DFT results

## a free-standing (110) film of 5 cation layers cut from polar orthorhombic (Pca21) Hf0.5Zr0.5O2, polar axis c, Hf and Zr in alternate planes, bare
r²SCAN+rVV10 results
remark: not checked against measurements
mean M–(μ_2-O) bond distance on the face with the lower vacuum energy level: 2.01 angstrom
average net charge from Bader partitioning for oxygen bonded to 2 cations at the surface with the lower vacuum energy level: -1.26 e
mean M–(μ_3-O) bond distance on the face with the lower vacuum energy level: 2.11 angstrom
average net charge from Bader partitioning for oxygen bonded to 3 cations at the surface with the lower vacuum energy level: -1.31 e